With DFT-HSE06, we obtain for Sr2MgSe3 [P-3m1] a ρ of 4.466 g/cm^3, a mean nearest-neighbor separation of 2.963 angstrom, a lattice parameter a of 4.243 angstrom, a length of lattice vector c of 10.41 angstrom and a mean Se-site bond distance (CN = 6) of 3.006 angstrom. With DFT-r2SCAN, we obtain for Au2In4Bi [I4mm] a ρ of 10.45 g/cm^3, a mean nearest-neighbor separation of 3.042 angstrom, a lattice parameter a of 3.324 angstrom, a length of lattice vector c of 30.53 angstrom and a mean Bi-site bond distance (CN = 13) of 3.417 angstrom. With DFT-r2SCAN, we obtain for In3Al2P5 [P4/mmm] a ρ of 4.475 g/cm^3, a mean nearest-neighbor separation of 2.492 angstrom, a lattice parameter a of 3.522 angstrom, a length of lattice vector c of 16.55 angstrom and a mean Al-site bond distance (CN = 5) of 2.584 angstrom. With DFT-r2SCAN, we obtain for Hf3CoBi [P21/m] a ρ of 12.85 g/cm^3, a mean nearest-neighbor separation of 2.622 angstrom, a lattice parameter a of 7.640 angstrom, a length of lattice vector b of 3.918 angstrom, a length of lattice vector c of 7.661 angstrom and a conventional unit cell angle β of 115.1 degrees. With DFT-r2SCAN, we obtain for IrPt5Cu4 [P4/mmm] a ρ of 17.20 g/cm^3, a mean nearest-neighbor separation of 2.653 angstrom, a lattice parameter a of 2.744 angstrom, a length of lattice vector c of 18.23 angstrom and a mean Ir-site bond distance (CN = 12) of 2.737 angstrom. With DFT-PBEsol, we obtain for WTiCo8Al2 [P3m1] a ρ of 9.071 g/cm^3, a mean nearest-neighbor separation of 2.399 angstrom, a lattice parameter a of 4.623 angstrom, a length of lattice vector c of 7.487 angstrom and a mean Ti-site bond distance (CN = 16) of 2.743 angstrom. With DFT-r2SCAN, we obtain for Pb3Se4 [C2/m] a ρ of 7.303 g/cm^3, a mean nearest-neighbor separation of 2.907 angstrom, a lattice parameter a of 15.53 angstrom, a length of lattice vector b of 4.191 angstrom, a length of lattice vector c of 7.243 angstrom and a conventional unit cell angle β of 115.2 degrees. With DFT-r2SCAN, we obtain for TiAg3 [I4/mmm] a ρ of 9.059 g/cm^3, a mean nearest-neighbor separation of 2.867 angstrom, a lattice parameter a of 4.148 angstrom, a length of lattice vector c of 7.917 angstrom and a mean Ag-site bond distance (CN = 12) of 2.889 angstrom. With r2SCAN+rVV10, we obtain for FeTa2TeS5 [Cm] a ρ of 6.319 g/cm^3, a mean nearest-neighbor separation of 2.392 angstrom, a lattice parameter a of 12.71 angstrom, a length of lattice vector b of 3.310 angstrom, a length of lattice vector c of 9.921 angstrom and a conventional unit cell angle β of 117.3 degrees. With DFT-r2SCAN, we obtain for Mg3Au2Hg2Sb4 [P-3m1] a ρ of 8.182 g/cm^3, a mean nearest-neighbor separation of 2.825 angstrom, a lattice parameter a of 4.498 angstrom, a length of lattice vector c of 15.70 angstrom and an average first-shell bond length around the Mg site of 3.412 angstrom. With DFT-r2SCAN, we obtain for Ag2CuPbSe4 [I-4] a ρ of 6.361 g/cm^3, a mean nearest-neighbor separation of 2.477 angstrom, a lattice parameter a of 5.980 angstrom, a length of lattice vector c of 11.71 angstrom and a mean Pb-site bond distance (CN = 4) of 2.705 angstrom. With DFT-r2SCAN, we obtain for Ti2ScN [R3m] a ρ of 4.238 g/cm^3, a mean nearest-neighbor separation of 2.345 angstrom, a lattice parameter a of 3.071 angstrom, a length of lattice vector c of 22.27 angstrom and a mean Sc-site bond distance (CN = 12) of 3.100 angstrom. Calculations on Lu4ScCd5 [P4/mmm] with DFT-r2SCAN yield a ρ of 9.106 g/cm^3, a mean nearest-neighbor separation of 3.129 angstrom, a lattice parameter a of 3.629 angstrom, a length of lattice vector c of 18.10 angstrom and a mean Cd-site bond distance (CN = 12) of 3.294 angstrom. Calculations on RePtS2Se2 [Cm] with r2SCAN+D3(BJ) yield a ρ of 8.469 g/cm^3, a mean nearest-neighbor separation of 2.383 angstrom, a lattice parameter a of 12.46 angstrom, a length of lattice vector b of 3.541 angstrom, a length of lattice vector c of 5.942 angstrom and a conventional unit cell angle β of 115.5 degrees. Calculations on IrRh2Co2Cu3 [Fmmm] with DFT-PBEsol yield a ρ of 12.03 g/cm^3, a mean nearest-neighbor separation of 2.552 angstrom, a lattice parameter a of 7.064 angstrom, a length of lattice vector b of 7.372 angstrom, a length of lattice vector c of 7.491 angstrom and a mean Cu-site bond distance (CN = 12) of 2.585 angstrom. With DFT-PBEsol, we obtain for CrPd4Au3 [I4/mmm] a ρ of 14.52 g/cm^3, a mean nearest-neighbor separation of 2.743 angstrom, a lattice parameter a of 3.984 angstrom, a length of lattice vector c of 15.39 angstrom and a mean Pd-site bond distance (CN = 12) of 2.786 angstrom. With DFT-PBEsol, we obtain for MgAsF5 [Immm] a ρ of 3.392 g/cm^3, a lattice parameter a of 3.681 angstrom, a length of lattice vector b of 6.533 angstrom and a length of lattice vector c of 7.909 angstrom. Calculations on ZrMoCN [P3m1] with DFT-r2SCAN yield a ρ of 7.620 g/cm^3, a mean nearest-neighbor separation of 2.231 angstrom, a lattice parameter a of 3.060 angstrom, a length of lattice vector c of 11.45 angstrom and a mean Zr-site bond distance (CN = 6) of 2.335 angstrom. Calculations on TaSi6CGe6 [Cm] with DFT-r2SCAN yield a ρ of 4.766 g/cm^3, a mean nearest-neighbor separation of 2.270 angstrom, a lattice parameter a of 16.73 angstrom, a length of lattice vector b of 3.767 angstrom, a length of lattice vector c of 9.573 angstrom and a conventional unit cell angle β of 112.9 degrees. Calculations on KCuMnCl6 [P312] with DFT-r2SCAN yield a ρ of 2.602 g/cm^3, a mean nearest-neighbor separation of 2.486 angstrom, a lattice parameter a of 6.296 angstrom and a mean Cu-site bond distance (CN = 6) of 2.408 angstrom. With r2SCAN+D3(BJ), we obtain for LaSe5 [Cmcm] a ρ of 5.112 g/cm^3, a mean nearest-neighbor separation of 2.657 angstrom, a lattice parameter a of 4.061 angstrom, a length of lattice vector b of 15.73 angstrom, a length of lattice vector c of 10.86 angstrom and a mean La-site bond distance (CN = 8) of 3.045 angstrom. Calculations on KCuH3 [P63/mmc] with DFT-PBEsol yield a ρ of 2.790 g/cm^3, a mean nearest-neighbor separation of 1.949 angstrom, a lattice parameter a of 5.609 angstrom, a length of lattice vector c of 4.616 angstrom and a mean Cu-site bond distance (CN = 6) of 1.730 angstrom. Calculations on rock-salt KS with DFT-r2SCAN yield a ρ of 1.803 g/cm^3, a mean nearest-neighbor separation of 3.200 angstrom, a lattice parameter a of 6.400 angstrom and a closest interatomic contact involving potassium of 3.200 angstrom. Experiment gives KS (P-62m) a density of 1.973 g/cm³. With DFT-r2SCAN, we obtain for Rh4CoSi2 [R-3m] a ρ of 9.318 g/cm^3, a mean nearest-neighbor separation of 2.441 angstrom, a lattice parameter a of 4.053 angstrom, a length of lattice vector c of 19.80 angstrom and a mean Co-site bond distance (CN = 8) of 2.498 angstrom. Calculations on VMoB2 [Cm] with DFT-r2SCAN yield a ρ of 7.214 g/cm^3, a mean nearest-neighbor separation of 2.042 angstrom, a lattice parameter a of 8.811 angstrom, a length of lattice vector b of 6.051 angstrom, a length of lattice vector c of 6.221 angstrom and a conventional unit cell angle β of 110.7 degrees. Calculations on WPt2Se4Te2 [Cm] with rev-vdW-DF2 yield a ρ of 8.935 g/cm^3, a mean nearest-neighbor separation of 2.549 angstrom, a lattice parameter a of 19.05 angstrom, a length of lattice vector b of 3.649 angstrom, a length of lattice vector c of 6.210 angstrom and a conventional unit cell angle β of 99.74 degrees. Calculations on In5NAs4 [I4/mmm] with DFT-r2SCAN yield a ρ of 6.933 g/cm^3, a mean nearest-neighbor separation of 2.568 angstrom, a lattice parameter a of 3.922 angstrom, a length of lattice vector c of 27.64 angstrom and a mean N-site bond distance (CN = 6) of 2.583 angstrom. Calculations on FeCo3Pt3 [Cm] with DFT-PBEsol yield a ρ of 15.24 g/cm^3, a mean nearest-neighbor separation of 2.512 angstrom, a lattice parameter a of 11.15 angstrom, a length of lattice vector b of 2.660 angstrom, a length of lattice vector c of 6.431 angstrom and a conventional unit cell angle β of 110.9 degrees. With DFT-r2SCAN, we obtain for Ca3Cu7MgZn [R-3m] (R-3m order with 0% unlike pairs) a ρ of 5.358 g/cm^3, a mean nearest-neighbor separation of 2.670 angstrom, a lattice parameter a of 5.293 angstrom and a length of lattice vector c of 50.19 angstrom. With DFT-r2SCAN, we obtain for PdPt3In4 [Im-3m] (+0.75% uniaxial strain along [110]) a ρ of 13.55 g/cm^3, a mean nearest-neighbor separation of 2.837 angstrom, a min. In–1NN distance of 2.837 angstrom, a maximum distance from In to its first-shell neighbors of 2.843 angstrom and a strain averaged over the two transverse directions of -0.328 %.